First-principles data

An Al atom (bonded to 5 O at 1.84 to 2.12 Å and 1 As at 2.73 Å; bonded to the added O; 1.4 Å into the amorphous Al2O3 from the interface) at an As dangling bond (backed by one Al, one Ga and one In) with added OH (charge -1; spin moment 1 μB; 0.1 Å into the In0.5Ga0.5As from the interface) in a stack of Al2O3 on As-terminated In0.5Ga0.5As(001) was studied in PBEsol ΔSCF on HSE06 geometries (remark: atoms' shifts narrowly missed their lab check; one small model of the interface; the alloy is an ordered stand-in; the passivant doesn't stay bonded at the defect; the defect has rebonded away from its first site; the frozen core made Al's shifts 12% off in test molecules), where its initial-state part of the Al 2p shift (relative to the same atom without the defect) equals -0.37 eV and its final-state (screening) part of the Al 2p shift (relative to the same atom without the defect) equals -0.06 eV.